DFT results

amorphous-phase InGaZnO₄, In atom (with a share of the trapped electrons; neighbours O at 2.18, 2.18, 2.27 and 2.27 Å; H at 2.28 Å; nearest metal Zn at 2.86 Å; 1.87 Å from the defect) at an O vacancy holding one H (charge -1; as H on metal; the missing O was bonded to 1 In, 1 Ga and 1 Zn; nearest metals In at 1.9 Å, Ga at 2.1 Å, Zn at 2.1 Å, Ga at 2.8 Å and Ga at 3.2 Å) | HSE06 ΔSCF on r2SCAN geometries (remark: not checked against measurements; a learned potential made the glass; it may ionize in a larger cell; metals trap two of the electrons, and in HSE06 such forms are almost never as stable as charge +1; without the cell's charged background, about 0.2 eV higher per unit of positive charge) | ΔBE(In 3d) relative to the In mean in the defect-free film -1.14 eV
amorphous indium gallium zinc oxide with an atomic ratio of In:Ga:Zn = 2:1:1, In atom (with a share of the trapped electrons; neighbours O at 2.05, 2.13, 2.23 and 2.33 Å; nearest metal In at 2.72 Å; 5.37 Å from the defect) at interstitial H (charge -1; as a hydroxyl; nearest metals Zn at 2.5 Å, Zn at 2.6 Å, Ga at 2.7 Å, In at 2.8 Å and Ga at 3.0 Å) | r2SCAN ΔSCF (remark: not checked against measurements; a learned potential made the glass; the structure isn't a minimum in HSE06; metals trap two of the electrons, and in HSE06 such forms are almost never as stable as charge +1; includes a lasting rearrangement of the glass; without the cell's charged background, about 0.2 eV higher per unit of positive charge) | ΔBE(In 3d) relative to the In mean in the defect-free film -0.20 eV